Calculated properties

Task: estimate the HISS result for La2 Pd1 Rh2(100) [P4/mbm, #127] (slab thickness = 7.4 Å).
Answer: WF 2.58 eV

Q: What does hybrid DFT (HSE06) give for Bi1 Cs2 F6(10-10) [P-3m1, #164] (slab thickness = 5.6 Å)?
A: The WF is 5.16 eV.

Q: What does DFT (PBEsol) give for Al1 Co2 Ti1(100) [Imm2, #44] (slab thickness = 4.6 Å)?
A: The WF is 4.22 eV.

Task: estimate the DFT (PBEsol) result for As2 Si1 Ti3 Zr3(10-10) [P-62m, #189] (slab thickness = 12.0 Å).
Answer: WF 3.67 eV

Task: estimate the hybrid DFT (HSE06) result for a (001) film of MgV5Ru6 (about 13 Å thick ({110} on the underlying cubic axes), with Ni for the outermost Ru) (remark: doubtful).
Answer: WF 3.93 eV

Q: What does DFT-LDA give for the (010) surface of Sc3Cu [Immm] (9.5 Å film)?
A: The WF is 3.43 eV.

Task: estimate the r2SCAN+rVV10 result for Au1 Sb1 Sn3(001) [P21/c, #14] (slab thickness = 5.9 Å).
Answer: WF 4.27 eV

Q: What does WC give for Ru2 Ta3 W1(101) [P4/mmm, #123] (slab thickness = 12.0 Å)?
A: The WF is 4.33 eV.

Q: What does DFT (r2SCAN) give for a (110) thin film of Al1 Ca3 Mg2 (≈11-Å-thick layer)?
A: The WF is 3.08 eV.

Task: estimate the hybrid DFT (HSE06) result for Sb4 Se1 Te5(100) [Imm2, #44] (slab thickness = 8.7 Å) (remark: doubtful).
Answer: WF 4.19 eV

Q: What does DFT (PBEsol) give for Nb5 V1(010) [C2/m, #12] (slab thickness = 20.4 Å)?
A: The WF is 4.63 eV.

Task: estimate the DFT (r2SCAN) result for the (110) surface of Hf2Nb2CN3 [P2/m] (13.3 Å film).
Answer: WF 3.70 eV